DFT results

Compound	Space group	Method	Result
monoclinic Br6 Cs2 Rb1 Tl3	C2/m, #12	r²SCAN+rVV10	mean Bader charge on cesium atoms 0.83 e; mean Bader charge on rubidium atoms 0.84 e; mean Bader charge on thallium atoms 0.68 e; mean Bader charge on bromine atoms -0.75 e
Cs6HI3Cl2	C2/m	HSE06	calculated E_g^dir 4.40 eV; calculated E_gap with SO coupling 4.29 eV; calculated minimum direct band gap with spin-orbit coupling 4.40 eV
Y2MnF8	C2/m	r²SCAN+U shifted to the HSE06 gap	RI at 589 nm (vibration direction 40° from a) 1.56; refractive index (589 nm, 20° from c) 1.59; RI at 589 nm (along b) 1.60
tetragonal Ag1 In5 Ti4	P4/mmm, #123	r²SCAN	number of electrons in occupied 3d states per Ti atom 2.9; mean energy of the filled titanium 3d states measured from the Fermi level -1.22 eV; number of electrons in occupied 4d states per Ag atom 9.8; mean energy of the filled silver 4d states measured from the Fermi level -5.47 eV; number of electrons in occupied 5s states per In atom 1.1; mean energy of the filled indium 5s states measured from the Fermi level -6.30 eV
Ca3Zn2Ge2	C2/m	r²SCAN	cell volume per atom 23 Å³ per atom
cubic K4 Np3 O12 Pb1	Im-3m, #229	r²SCAN+U	max. atomic-sphere spin moment m_s 0.97 μ_B
tetragonal Co1 Ga1 Mn1 O4	P4_122, #91	r²SCAN+U	principal EFG component V_zz at the Co site -1.67 ×10²¹ V/m²; electric field gradient asymmetry η at the cobalt nucleus 0.49; Co quadrupolar coupling magnitude 17.0 MHz; frequency of the uppermost Co NQR line 3.55 MHz; principal EFG component V_zz at the Mn site -4.50 ×10²¹ V/m²; electric field gradient asymmetry η at the manganese nucleus 0.59
hexagonal Sc3 Y1	P-6m2, #187	r²SCAN	yttrium site moment 0.34 μ_B
rocksalt NpTe	-	r²SCAN+rVV10	cell volume per atom 31 Å³ per atom
Zr2Rh2Ag	P4/mbm	r²SCAN	resistivity–mean free path product along the worst axis 24.7 ×10⁻¹⁶ Ω m²
orthorhombic Cu1 Mn1 S4 Sn1	Imma, #74	r²SCAN	calculated bandgap energy 0.0 eV
orthorhombic K3 Nb1 Se4	Pnma, #62	r²SCAN+rVV10	average electron effective mass 2.30 m0